Calculated properties

Compound & Symmetry & Case & Method & Surface energy γ [J/m²] \\
\hline
Al1 As2 Ga2 Sb1 (11-20) surface & P3m1 & film 8.3 angstroms in thickness & PBEsol & 0.6 \\